DFT results

Q: What does HSE06 give for KH₂F₃ (No. 152)?
A: The calculated band gap is 9.25 eV.

Q: What does PBE give for cubic HgTe (No. 216)?
A: The ρ is 7.41 g/cm^3, the energy above the convex hull of competing phases is -175 meV atom⁻¹, the cohesive energy (E_coh) is 1.47 eV atom⁻¹ and the electronic DOS g(EF) is 0.011 per eV per atom.
When it is measured, the density is 8.17 g/cm³ and the cohesive energy is 295 kJ/mol, or 1.53 eV per atom (heats of formation).

Q: What does r²SCAN+rVV10 give for NaPbBrF₂ (No. 107)?
A: The cell volume per atom is 19.4 Å^3/atom.

Q: What does r²SCAN linear response, Monte Carlo give for KCoF₄ (No. 63) (transition: Néel)?
A: The AFM transition temperature T_N from linear-response Jij is 239 K.